DFT results

V<sub>6</sub>PdAl (Pm-3) by r²SCAN → field gradient Vzz (V) -1.39 ×10²¹ V/m², field gradient's asymmetry (V) 0.91, quadrupole coupling size (V) 1.75 MHz, highest NQR line (V) 0.342 MHz, field gradient Vzz (Pd) 0.57 ×10²¹ V/m², field gradient's asymmetry (Pd) 0.00
Cu2AgZn2 (C2/m) by r²SCAN → field gradient Vzz (Cu) -0.92 ×10²¹ V/m², field gradient's asymmetry (Cu) 0.35, quadrupole coupling size (Cu) 4.90 MHz, highest NQR line (Cu) 2.50 MHz, field gradient Vzz (Ag) -4.13 ×10²¹ V/m², field gradient's asymmetry (Ag) 0.76
Tl<sub>4</sub>As (P4/nbm) by r²SCAN+rVV10 → field gradient Vzz (Tl) 6.18 ×10²¹ V/m², field gradient's asymmetry (Tl) 0.35, field gradient Vzz (As) -2.20 ×10²¹ V/m², field gradient's asymmetry (As) 0.00, quadrupole coupling size (As) 16.6 MHz, highest NQR line (As) 8.28 MHz
Na<sub>2</sub>MnSe<sub>2</sub> (Ibam) by r²SCAN+rVV10 → field gradient Vzz (Na) -0.56 ×10²¹ V/m², field gradient's asymmetry (Na) 0.21, quadrupole coupling size (Na) 1.41 MHz, highest NQR line (Na) 0.709 MHz, field gradient Vzz (Mn) 1.69 ×10²¹ V/m², field gradient's asymmetry (Mn) 0.32
Ba<sub>2</sub>Ti<sub>3</sub>S<sub>8</sub> (C2/m) by r²SCAN+rVV10 → field gradient Vzz (Ba) -13.8 ×10²¹ V/m², field gradient's asymmetry (Ba) 0.24, quadrupole coupling size (Ba) 79.0 MHz, highest NQR line (Ba) 39.9 MHz
Mg3Pt3Ga2 (P63/mcm) by r²SCAN → field gradient Vzz (Mg) -1.09 ×10²¹ V/m², field gradient's asymmetry (Mg) 0.43, quadrupole coupling size (Mg) 5.25 MHz, highest NQR line (Mg) 1.52 MHz
La<sub>2</sub>NiO<sub>4</sub> (P4<sub>2</sub>/ncm) by r²SCAN+U → field gradient Vzz (La) -14.9 ×10²¹ V/m², field gradient's asymmetry (La) 0.28, quadrupole coupling size (La) 74.1 MHz, highest NQR line (La) 15.8 MHz, field gradient Vzz (Ni) 10.1 ×10²¹ V/m², field gradient's asymmetry (Ni) 0.08
NaCoTiSe3 (P21/m) by r²SCAN → field gradient Vzz (Na) 0.58 ×10²¹ V/m², field gradient's asymmetry (Na) 0.13, quadrupole coupling size (Na) 1.45 MHz, highest NQR line (Na) 0.725 MHz, field gradient Vzz (Co) 2.52 ×10²¹ V/m², field gradient's asymmetry (Co) 0.72
CeNiB4 (I4/mmm) by r²SCAN → field gradient Vzz (Ni) -1.69 ×10²¹ V/m², field gradient's asymmetry (Ni) 0.27, quadrupole coupling size (Ni) 6.63 MHz, highest NQR line (Ni) 3.35 MHz
C15 TaV<sub>2</sub> (Fd-3m) by r²SCAN → field gradient Vzz (Ta) 0.00 ×10²¹ V/m², field gradient Vzz (V) 4.35 ×10²¹ V/m², field gradient's asymmetry (V) 0.00, quadrupole coupling size (V) 5.46 MHz, highest NQR line (V) 1.17 MHz
RbCdFeCl<sub>5</sub> (C2/c) by r²SCAN+U+rVV10 → field gradient Vzz (Rb) 3.96 ×10²¹ V/m², field gradient's asymmetry (Rb) 0.19, quadrupole coupling size (Rb) 12.8 MHz, highest NQR line (Rb) 6.43 MHz, field gradient Vzz (Cd) -8.83 ×10²¹ V/m², field gradient's asymmetry (Cd) 0.59
ThPdIn (P-62m) by r²SCAN → field gradient Vzz (Th) -11.7 ×10²¹ V/m², field gradient's asymmetry (Th) 0.24, quadrupole coupling size (Th) 877 MHz, highest NQR line (Th) 260 MHz, field gradient Vzz (In) 6.39 ×10²¹ V/m², field gradient's asymmetry (In) 0.31
ordered Sn<sub>0.5</sub>Ge<sub>0.5</sub>Se (Pmc2<sub>1</sub>) by r²SCAN+rVV10 → field gradient Vzz (Sn) -10.7 ×10²¹ V/m², field gradient's asymmetry (Sn) 0.37, field gradient Vzz (Ge) -7.98 ×10²¹ V/m², field gradient's asymmetry (Ge) 0.20, quadrupole coupling size (Ge) 37.8 MHz, highest NQR line (Ge) 6.28 MHz
Li2CrCl4 (C2/c) by r²SCAN+U → field gradient Vzz (Cr) -5.67 ×10²¹ V/m², field gradient's asymmetry (Cr) 0.01, quadrupole coupling size (Cr) 20.6 MHz, highest NQR line (Cr) 10.3 MHz
BaCo<sub>2</sub>SbF<sub>8</sub> (P-1) by r²SCAN+U → field gradient Vzz (Ba) 13.5 ×10²¹ V/m², field gradient's asymmetry (Ba) 0.92, quadrupole coupling size (Ba) 77.3 MHz, highest NQR line (Ba) 43.7 MHz, field gradient Vzz (Co) 4.43 ×10²¹ V/m², field gradient's asymmetry (Co) 0.71
TiV<sub>2</sub>C<sub>2</sub> (Immm) by r²SCAN → field gradient Vzz (Ti) 8.30 ×10²¹ V/m², field gradient's asymmetry (Ti) 0.08, quadrupole coupling size (Ti) 49.6 MHz, highest NQR line (Ti) 10.6 MHz, field gradient Vzz (V) -6.42 ×10²¹ V/m², field gradient's asymmetry (V) 0.47